Simulation summary

Task: estimate the harmonic transition-state theory on rev-vdW-DF2 result for SiH$_{2}$* → SiH* + H* on the Si/Ti-terminated C54-TiSi$_{2}$(131) surface (lattice parameters a < b < c) (remark: this method missed its lab check on barriers).
Answer: 200 °C forward rate constant, log10(k/s⁻¹) 10.5, 300 °C forward rate constant, log10(k/s⁻¹) 11.0, 400 °C forward rate constant, log10(k/s⁻¹) 11.4 and lg(k$_{rev}$/s⁻¹) at 300 °C, site-normalised, unit coverages 10.8

Q: What does r2SCAN ΔSCF on r2SCAN+rVV10 geometries give for a C atom (bonded to H and 2 O) of intact adsorbed HCOOH on clean Ir(111) (at a coverage of 0.98/nm²)?
A: The C 1s binding energy (referenced to the Fermi level, calibrated to one measured line) is 287.54 eV.

Task: estimate the ωB97M-V/SMD//B3LYP-D4 result for the aqueous oxidation of the Ge-Ge bond of GeH(GeH3)2-GeH3 (a cluster model of germanium) by H2O2 (3 further explicit waters, etchant at 1 mol/L, one-step oxidation) (remark: this method missed its lab check; probably too high, as this functional overestimates saddles with a long O-O bond).
Answer: electronic energy of the transition state relative to the separated reactants (2 Ge-O bonds form, Ge-Ge breaks, O-O breaks and 4 H transfers) 128.9 kJ/mol

Task: estimate the PBE0-D3(BJ)/SMD//B3LYP-D4 with no outer waters result for the aqueous conversion of [Ca(OH)(H2O)6]⁺ (capped trigonal prismatic, singlet) to [Ca(OH)(H2O)4]⁺ (trigonal bipyramidal, singlet) (liquid water as the balancing species) (remark: not checked against measurements).
Answer: ΔG° at 25 °C 11.9 kJ mol⁻¹